DFT results

monoclinic ZrO2 (space group P21/c), Cr on Zr's site, charge 0, spin 1, about C1 symmetry, nucleus: Zr with 7 O at 2.04 to 2.28 Å, 3.1 Å from the atom with the most spin | PBEsol on HSE06 geometries (remark: hardly checked against measurements for such a metal; the isotropic part lacks core polarization) | anisotropic component (A∥ − A_iso)/2 of the ⁹¹Zr hyperfine tensor: -1.02 MHz